Calculated properties

crystal & case & method & remark & Si dopant formation energy with α-cristobalite as the source and m-HfO$_{2}$ as the sink [eV per Si] \\
\hline
free-standing (101) slab of tetragonal (P42/nmc) Hf$_{0.5}$Zr$_{0.5}$O$_{2}$ with 6 cation layers & indexed on a 3.6 × 3.6 × 5.2 Å cell, Hf and Zr in alternate planes, 1×2 cell, bare, doped with 1 Si for Hf per 90 Å² cell, dopants in the middle layers & r2SCAN on r2SCAN+rVV10 geometries & not checked against measurements & 0.775 \\